Calculated properties

Formula  Case  Functional  Remark  Result
amorphous SiO2 with 4.1 OH per nm²  C atom (in CH3; bonded to 3 H, and to O of the surface) of reacted CH2 (turned into CH3 (with H from the slab, on O)), coverage 0.69 per nm²  PBEsol ΔSCF on r2SCAN+rVV10 geometries  its lab check passed, but had no case like this; one small patch, and a learned potential made the glass; the surface is metastable, as it has a lower form; other products may be lower  C 1s XPS binding energy referred to the vacuum level of the surface before adsorption and calibrated to a single measured peak 292.35 eV
bare Mo(110)  C atom (bonded to 2 H and 2 C, and to Mo of the surface) of intact adsorbed butanal, coverage 0.89 per nm²  r2SCAN ΔSCF on r2SCAN+rVV10 geometries  its lab check passed, but had no case like this  Fermi-referenced C 1s XPS binding energy calibrated to a single measured peak 285.09 eV